In-Ga-Zn oxide (amorphous, 3:1:2 metal atomic ratio), hydroxyl's H at interstitial H (charge -1; with two electrons trapped on metals) by DFT-r2SCAN (remark: such values missed their lab check, which had only other elements; a learned potential made the glass; most sites may ionize in a larger cell; some sites aren't minima in HSE06; some sites include a lasting rearrangement of the glass; most sites are probably less stable than at charge +1) → site-averaged ²H NMR quadrupolar coupling magnitude C_Q (28 sites) 0.250 MHz, lowest absolute value of C_Q(²H) across 28 sites 0.117 MHz, magnitude of the ²H NQCC C_Q, highest of 28 sites 0.300 MHz, 1σ variation over 28 sites in the unsigned ²H NMR quadrupolar coupling C_Q 0.043 MHz, ²H C_Q magnitude (mean of the 8 sites on O bonded to 2 In and 1 Zn) 0.266 MHz, ²H C_Q magnitude (mean of the 5 sites on O bonded to 1 In and 1 Ga) 0.270 MHz
In-Ga-Zn oxide (amorphous, 5:1:6 metal atomic ratio), hydroxyl's H at interstitial H (charge +1) by LAK on r2SCAN geometries (remark: such values missed their lab check, which had only other elements; a learned potential made the glass; some sites aren't minima in HSE06; some sites include a lasting rearrangement of the glass) → site-averaged ²H NMR quadrupolar coupling magnitude C_Q (30 sites) 0.238 MHz, lowest absolute value of C_Q(²H) across 30 sites 0.122 MHz, magnitude of the ²H NQCC C_Q, highest of 30 sites 0.305 MHz, 1σ variation over 30 sites in the unsigned ²H NMR quadrupolar coupling C_Q 0.053 MHz, ²H C_Q magnitude (mean of the 11 sites on O bonded to 2 In and 1 Zn) 0.241 MHz, mean abs(C_Q) of ²H over 7 sites where the attached O is coordinated by 3 In 0.239 MHz
amorphous ternary oxide containing indium and gallium in a mole ratio of 1 to 1, H on metal at an O vacancy holding one H (charge +1) by HSE06 on r2SCAN geometries (remark: such values missed their lab check, which had only other elements; a learned potential made the glass; some sites aren't minima in HSE06; some sites include a lasting rearrangement of the glass) → average absolute quadrupolar coupling constant C_Q of H-2, 14 sites bonded to 1 In and 1 Ga 0.072 MHz
amorphous In-Ga-Zn oxide (In:Ga:Zn = 2:2:1), hydroxyl's H at interstitial H (charge +1) by HSE06 on r2SCAN geometries (remark: such values missed their lab check, which had only other elements; a learned potential made the glass; some sites include a lasting rearrangement of the glass) → mean abs(C_Q) of ²H over 4 sites where the attached O is coordinated by 3 In 0.220 MHz
amorphous In-Zn oxide (In:Zn = 1:1), H on metal at an O vacancy holding two H (charge +2) by DFT-r2SCAN (remark: such values missed their lab check, which had only other elements; a learned potential made the glass; some sites aren't minima in HSE06; some sites include a lasting rearrangement of the glass) → site-averaged ²H NMR quadrupolar coupling magnitude C_Q (7 sites) 0.045 MHz, lowest absolute value of C_Q(²H) across 7 sites 0.037 MHz, magnitude of the ²H NQCC C_Q, highest of 7 sites 0.059 MHz, 1σ variation over 7 sites in the unsigned ²H NMR quadrupolar coupling C_Q 0.008 MHz
Ga₂O₃ in the amorphous phase, hydroxyl's H at interstitial H (charge +1) by LAK on r2SCAN geometries (remark: such values missed their lab check, which had only other elements; a learned potential made the glass; some sites include a lasting rearrangement of the glass) → site-averaged ²H NMR quadrupolar coupling magnitude C_Q (31 sites) 0.239 MHz, lowest absolute value of C_Q(²H) across 31 sites 0.137 MHz, magnitude of the ²H NQCC C_Q, highest of 31 sites 0.294 MHz, 1σ variation over 31 sites in the unsigned ²H NMR quadrupolar coupling C_Q 0.046 MHz, mean abs(C_Q) of ²H over 26 sites where the attached O is coordinated by 2 Ga 0.241 MHz, mean abs(C_Q) of ²H over 5 sites where the attached O is coordinated by 3 Ga 0.228 MHz